{"formula": "In₃BiSb₄O₁₂", "sg": "P1, triclinic", "xc": "DFT-PBEsol", "enthalpy of formation [eV per atom]": -1.34}
{"formula": "TiNbRuAl₅", "sg": "P4/mmm, tetragonal", "xc": "DFT-r2SCAN", "enthalpy of formation [eV per atom]": -0.39}
{"formula": "RbK₃In₄Pb₂Sn₂", "sg": "I4mm, tetragonal", "xc": "DFT-r2SCAN", "enthalpy of formation [eV per atom]": -0.31}
{"formula": "ZrScV₁₀", "sg": "C2/m, monoclinic", "xc": "optB88-vdW", "remark": "doubtful: it includes the strain energy of another functional's geometry", "enthalpy of formation [eV per atom]": 0.14}